DFT results

At the r2SCAN on r2SCAN+rVV10 geometries level, the reaction Si-C + HCl → Si-Cl + H-C of one molecule with one Si-C bond in hydrogenated amorphous silicon carbon nitride (SiCN:H) with 21 at.% H (model composition Si₄₆N₃₂C₂₆H₂₈) (at one 1.94 Å Si–C bond selected for a low transition-state energy, attacked Si coordinated by 2 N and 2 C, leaving C by 4 Si at 85°, 91° and 134° to that bond) (remark: barely checked against measurements; the glass is a bond-switching model; this glass's gap and easiest reactions may be those of defects; probably about 0.2 eV too low, to judge by coupled cluster on molecules; the highest of 2 saddles; a higher saddle may lie on the way) shows an E(TS) − E(free molecule) − E(empty glass) of 1.08 eV and a reaction barrier measured from the molecule's most stable state beside the bond of 1.38 eV.